Computed values

ZrO$_{2}$(-111) (monoclinic, fluorinated surface, 18.0 F/nm²), reaction Zr(OCH3)* + F* + CH3OH(g) → Zr(OCH3)2* + HF(g) at a top Zr atom (originally bonded to already come out onto the surface, 6.4 Å from its site, and has 6 F), reconstructed surface, 1.33 nm² cell by ωB97M-V//r2SCAN+rVV10 (remark: not checked against measurements; includes a rearrangement of the surface; the surface has many rebuilt forms, and lower ones may exist; the surface is metastable, as it has a lower form) => ligand uptake energy (negative = exothermic) -0.09 eV
Langmuir–Hinshelwood step Ta(CH$_{3}$)* + H* → Ta* + CH$_{4}$* on Al-terminated Al$_{3}$Ta(110) by rev-vdW-DF2 (remark: this method missed its lab check; the saddle is only one stage's, and another may be higher; a lower minimum lies just before the saddle; DFT didn't follow the whole path) => barrier height from the separately adsorbed reactants 0.47 eV
gaseous Nb(vinyl)Cl4, name: tetrachloro(vinyl)niobium by ωB97M-V//ωB97X-D3(BJ) => cation relaxation energy (E$_{rearranged}$ − E$_{neutral}$ geometry) -1.86 eV, energy of the relaxed anion relative to the anion at the neutral geometry -0.41 eV
elementary step SiHBr$_{3}$* + * → SiHBr$_{2}$* + Br* on Mo$_{3}$Si(110) with Si termination by harmonic transition-state theory on optB88-vdW//rev-vdW-DF2 (remark: the same calculation in rev-vdW-DF2 missed its lab check on barriers; it probably has a faster way to split; DFT didn't follow the whole path) => 200 °C forward rate constant, log10(k/s⁻¹) 12.5, 300 °C forward rate constant, log10(k/s⁻¹) 12.5, 400 °C forward rate constant, log10(k/s⁻¹) 12.5, log10 k$_{b}$ (s⁻¹ per site, unit coverages) at 300 °C 0.6, log10 of the reaction probability per incident gas molecule at 300 °C 0.0
substitutional Na on the Ba site at the 180° domain wall lying in the (100) plane of tetragonal BaTiO$_{3}$, a and b locked to those of SrTiO$_{3}$, defect with q = -1 at (0, 0, 0) (non-polar parent cell, fractional), A$_{wall}$ = 65 Å² per defect by r2SCAN on r2SCAN+rVV10 geometries (remark: not checked against measurements; the defect partly reverses its neighbours; uncorrected for its images' field, which can attract the wall) => trapping energy of the defect at the domain wall, positive if attractive 0.000 eV, magnitude of the defect energy difference between the two domains 0.000 eV
the reaction Al(CH3)Cl* → AlCl* + CH3* on Al/Ni-terminated NiAl(110) by rev-vdW-DF2 => Al-C bond length in the transition state (breaking bond) 2.99 Å, transition-state imaginary-mode wavenumber with immobile slab atoms, sign dropped 76 cm^-1, transition-state net Bader charge of the adsorbate 0.05 e, zero-point energy contribution to the forward activation barrier -0.02 eV
a-InGaZnO$_{4}$ (low density, 5.24 g/cc), O atom (bonded to 1 In, 1 Ga and 1 Zn; 3.90 Å from the defect) at interstitial H (charge +1; as a hydroxyl; nearest metals Ga at 2.4 Å, Zn at 2.5 Å, In at 2.9 Å, Zn at 2.9 Å and Zn at 3.0 Å) by HSE06 on r2SCAN geometries (remark: such values missed their lab check; a learned potential made the glass; includes a lasting rearrangement of the glass) => nuclear quadrupole coupling constant C_Q of ¹⁷O 3.19 MHz
SiH3N(CH3)2 adsorbed on Si-terminated HfSi(210) (axes b < c < a) by detailed balance with unit sticking on r2SCAN+rVV10//rev-vdW-DF2 (remark: the same calculation in rev-vdW-DF2 missed its lab check on binding energies) => desorption rate constant at 200 °C, log10(k/s⁻¹) -0.9, desorption rate constant at 300 °C, log10(k/s⁻¹) 2.5, desorption rate constant at 400 °C, log10(k/s⁻¹) 4.8
Rh(111) with 4.0×10¹⁴ cm⁻² Cl adsorbed on the terrace, etch step *RhCl2 + *Cl → RhCl3(g) (the Rh is an adatom, and takes Cl from the terrace), surface unit cell of 0.99 nm² by r2SCAN+rVV10 (remark: not checked against measurements; its electronic state is in doubt; r2SCAN+rVV10's magnetism here may be an artefact; the open-shell product is less sure) => ΔE$_{des}$ of the volatile product from its most stable adsorbed configuration located 5.17 eV
β-Si$_{3}$N$_{4}$(0001) with a NH$_{2}$ coverage of 6.0 nm⁻² and a NH coverage of 6.0 nm⁻², etch step (*N)2SiF2 + CH2F2(g) → (*N)SiF3 + *N(CH2F) (CH2F2 breaking the Si-N back bond; once the site has reacted with 1 HF; the site also has a dative bond to *NH2), surface unit cell of 1.50 nm² by HSE06-D3(BJ)//r2SCAN+rVV10 (remark: r2SCAN+rVV10 missed its lab check on barriers) => E$_{a}$ from the adsorbed state 3.17 eV, saddle-point energy relative to the separated reactants 2.82 eV, barrier height for the reverse reaction 2.77 eV
gaseous CrCp2, name: bis(cyclopentadienyl)chromium by PBE0-D3(BJ)//ωB97X-D3(BJ) => quintet-state electronic energy with respect to the triplet state 0.22 eV
rutile phase of TiO$_{2}$, (101) film strained 25% of the way to the lattice of WO2, space group P21/c, the ideal rutile cell's axes by LDA (remark: the same calculation in PBEsol on the r2SCAN+rVV10 structure missed its lab check; its symmetry isn't settled) => high-frequency dielectric constant along a 7.30, relative permittivity at optical frequencies for E ∥ b 7.41, high-frequency dielectric constant along c 8.96